DFT results

With DFT-r2SCAN, we obtain for tetragonal PtIn$_4$ in #141 a crystal density of 8.89 g/cm³, an energy above the lowest-energy combination of other phases of 24 meV atom⁻¹, a cohesive energy per atom of 3.40 eV atom⁻¹ and a total DOS at the Fermi energy of 0.41 per eV per atom.
Calculations on rhombohedral LuAlN$_2$ in #166 with HSEsol yield a heat of formation of -1.54 eV atom⁻¹.
Calculations on tetragonal TlAuS$_2$ in #127 with HSEsol yield a calculated E$_{gap}$ of 0.41 eV.
Calculations on rhombohedral Pb$_3$WO$_6$ in #148 with DFT-r2SCAN yield a V/N of 16.6 Å3/atom.
Calculations on cubic KRuCl$_6$ in #216 with r²SCAN+rVV10 yield a calculated E$_{gap}$ of 0.64 eV.
With DFT-PBE, we obtain for TaNiSn in F-43m a V/N of 18.0 Å3/atom.
Calculations on NbPtGe in Pnma (compare: elements) with RPBE yield a V$_0$ (RPBE) of 16.58 Å3/atom and a RPBE formation energy of -0.516 eV atom⁻¹.
With DFT-r2SCAN, we obtain for cubic UON in #216 a V/N of 12.6 Å3/atom.
With r²SCAN+rVV10, we obtain for orthorhombic Gd$_2$Mn$_2$I in #63 a rigidity modulus of 26.5 GPa and a modulus of elasticity in tension of 66 GPa.
With DFT-r2SCAN, we obtain for tetragonal ZrN$_2$ in #140 a magnetic moment per atom of 0.00 μB per atom.
Calculations on monoclinic ordered PbGe$_{0.5}$Si$_{0.5}$O$_3$ in #11 with DFT-r2SCAN yield a V/N of 15.8 Å3/atom.
With DFT-r2SCAN, we obtain for hexagonal BaSn$_3$ in #194 a rigidity modulus of 16 GPa and a modulus of elasticity in tension of 40 GPa.